Simulation summary

compound, symmetry, method, remark, result, experiment
cubic AlRuFeTa, F-43m, HSE, -, clamped-ion dielectric permittivity ε(∞) 19.8; index of refraction (n) 4.45; birefringence Δn 0.000; optical reflectivity at photon energies below Eg 0.401; electronic dipole polarizability 11.2 Å³ per formula unit, -
cubic RhSbTe, P2_13, HSE, -, clamped-ion dielectric permittivity ε(∞) 20.7; index of refraction (n) 4.55; birefringence Δn 0.000; optical reflectivity at photon energies below Eg 0.409; electronic dipole polarizability 13.9 Å³ per formula unit, -
cubic AgPF6, Fm-3m, r²SCAN, has imaginary modes, clamped-ion dielectric permittivity ε(∞) 1.83; index of refraction (n) 1.35; birefringence Δn 0.000; optical reflectivity at photon energies below Eg 0.023; electronic dipole polarizability 7.00 Å³ per formula unit; frequency of the highest polar LO mode 894 cm-1, -
monoclinic Cr3NaO8, C2/m, r2SCAN+U and HSE06, -, clamped-ion dielectric permittivity ε(∞) 3.90; ε_ion 3.64; index of refraction (n) 1.97; birefringence Δn 0.251; optical reflectivity at photon energies below Eg 0.107; electronic dipole polarizability 18.4 Å³ per formula unit, -
KNa3WO5, C2/m, r²SCAN, -, clamped-ion dielectric permittivity ε(∞) 2.76; ε_ion 5.53; index of refraction (n) 1.66; birefringence Δn 0.112; optical reflectivity at photon energies below Eg 0.062; electronic dipole polarizability 12.9 Å³ per formula unit, -
monoclinic WBa3O6, P2_1/c, HSE, -, clamped-ion dielectric permittivity ε(∞) 3.96; index of refraction (n) 1.99; birefringence Δn 0.021; optical reflectivity at photon energies below Eg 0.110; electronic dipole polarizability 20.1 Å³ per formula unit, -
rhombohedral LaKTe2, R-3m, r2SCAN and r2SCAN+rVV10, -, clamped-ion dielectric permittivity ε(∞) 5.66; ε_ion 5.95; index of refraction (n) 2.38; birefringence Δn 0.349; optical reflectivity at photon energies below Eg 0.167; electronic dipole polarizability 22.3 Å³ per formula unit, -
tetragonal PdCs2Cl4, P4/mmm, r2SCAN and r2SCAN+rVV10, -, clamped-ion dielectric permittivity ε(∞) 2.61; ε_ion 1.75; index of refraction (n) 1.61; birefringence Δn 0.111; optical reflectivity at photon energies below Eg 0.055; electronic dipole polarizability 21.0 Å³ per formula unit, PdCs2Cl4 (phase not stated): refractive index = 1.556 (least principal value)
triclinic Bi10Ca2O17, P1, HSE, -, clamped-ion dielectric permittivity ε(∞) 5.11; index of refraction (n) 2.26; birefringence Δn 0.192; optical reflectivity at photon energies below Eg 0.150; electronic dipole polarizability 66.8 Å³ per formula unit, -
MgIn2Te4, P-42m, HSE, -, clamped-ion dielectric permittivity ε(∞) 7.41; index of refraction (n) 2.72; birefringence Δn 0.053; optical reflectivity at photon energies below Eg 0.214; electronic dipole polarizability 40.0 Å³ per formula unit, -
orthorhombic TlP5, Pmc2_1, r²SCAN, -, clamped-ion dielectric permittivity ε(∞) 10.1; index of refraction (n) 3.19; birefringence Δn 0.302; optical reflectivity at photon energies below Eg 0.273; electronic dipole polarizability 25.6 Å³ per formula unit; frequency of the highest polar LO mode 488 cm-1, -
PtSnS, Pca21, r²SCAN, -, clamped-ion dielectric permittivity ε(∞) 16.9; ε_ion 6.36; index of refraction (n) 4.12; birefringence Δn 0.093; optical reflectivity at photon energies below Eg 0.371; electronic dipole polarizability 11.7 Å³ per formula unit, -
orthorhombic WYN3, Pmc2_1, r²SCAN, -, clamped-ion dielectric permittivity ε(∞) 8.17; ε_ion 14.9; index of refraction (n) 2.86; birefringence Δn 0.251; optical reflectivity at photon energies below Eg 0.232; electronic dipole polarizability 10.9 Å³ per formula unit, -
tetragonal Ag4SiO4, P4_2/n, r²SCAN, -, clamped-ion dielectric permittivity ε(∞) 5.32; ε_ion 3.60; index of refraction (n) 2.31; birefringence Δn 0.000; optical reflectivity at photon energies below Eg 0.156; electronic dipole polarizability 18.4 Å³ per formula unit, -
monoclinic LaTl2P2S7, C2/m, HSE, -, clamped-ion dielectric permittivity ε(∞) 5.40; index of refraction (n) 2.32; birefringence Δn 0.124; optical reflectivity at photon energies below Eg 0.159; electronic dipole polarizability 42.8 Å³ per formula unit, -
CrVO4-type VFeO4, -, HSE, -, clamped-ion dielectric permittivity ε(∞) 4.74; index of refraction (n) 2.18; birefringence Δn 0.056; optical reflectivity at photon energies below Eg 0.137; electronic dipole polarizability 9.49 Å³ per formula unit, -
orthorhombic Ca3SiO, Imma, r²SCAN, -, clamped-ion dielectric permittivity ε(∞) 14.3; ε_ion 18.1; index of refraction (n) 3.79; birefringence Δn 0.020; optical reflectivity at photon energies below Eg 0.339; electronic dipole polarizability 20.2 Å³ per formula unit, -
La3ONSe2, C2/m, HSE, -, clamped-ion dielectric permittivity ε(∞) 5.79; index of refraction (n) 2.41; birefringence Δn 0.076; optical reflectivity at photon energies below Eg 0.170; electronic dipole polarizability 24.9 Å³ per formula unit, -
HgZnSe2, I-42d, r2SCAN and r2SCAN+rVV10, -, clamped-ion dielectric permittivity ε(∞) 8.96; ε_ion 7.07; index of refraction (n) 2.99; birefringence Δn 0.040; optical reflectivity at photon energies below Eg 0.249; electronic dipole polarizability 17.6 Å³ per formula unit, -
monoclinic Na2Zn(SO4)2·4H2O, P2_1/c, r²SCAN, -, clamped-ion dielectric permittivity ε(∞) 2.32; ε_ion 3.80; index of refraction (n) 1.52; birefringence Δn 0.002; optical reflectivity at photon energies below Eg 0.043; electronic dipole polarizability 17.8 Å³ per formula unit, "refractive index = 1.515 (at 589 nm, greatest principal value)"
K2CrO4, Pnma, HSE, -, clamped-ion dielectric permittivity ε(∞) 2.64; index of refraction (n) 1.62; birefringence Δn 0.018; optical reflectivity at photon energies below Eg 0.057; electronic dipole polarizability 9.75 Å³ per formula unit, "refractive index = 1.722 (tarapacaite, α, orthorhombic, single crystal, at 589 nm)"
monoclinic Sc2Ba3Ge4O14, C2, HSE, -, clamped-ion dielectric permittivity ε(∞) 3.23; index of refraction (n) 1.80; birefringence Δn 0.033; optical reflectivity at photon energies below Eg 0.081; electronic dipole polarizability 34.8 Å³ per formula unit, -
triclinic CuAs2F12, P-1, HSE, -, clamped-ion dielectric permittivity ε(∞) 2.16; index of refraction (n) 1.47; birefringence Δn 0.033; optical reflectivity at photon energies below Eg 0.036; electronic dipole polarizability 11.7 Å³ per formula unit, -
monoclinic Pb2SeO4F2, C2/c, HSE, -, clamped-ion dielectric permittivity ε(∞) 3.58; index of refraction (n) 1.89; birefringence Δn 0.019; optical reflectivity at photon energies below Eg 0.095; electronic dipole polarizability 15.1 Å³ per formula unit, -